gaseous Hf(iPr)Cl3⁻, doublet, anion of: trichloro(isopropyl)hafnium by ωB97X-D3(BJ) → zero-point energy 2.579 eV
gaseous IF5⁺, doublet, cation of: iodine pentafluoride by ωB97X-D3(BJ) → zero-point energy 0.326 eV, smallest harmonic wavenumber 139 cm^-1, highest vibrational frequency in the harmonic approximation 791 cm^-1
gaseous BCl3(PH3), name: trichloro(phosphine)boron by ωB97X-D3(BJ) → zero-point energy 0.988 eV, smallest harmonic wavenumber 120 cm^-1, highest vibrational frequency in the harmonic approximation 2564 cm^-1
gaseous TeCl⁻, singlet, anion of: tellurium monochloride by ωB97X-D3(BJ) → zero-point energy 0.020 eV, harmonic wavenumber (ω_e) 326 cm^-1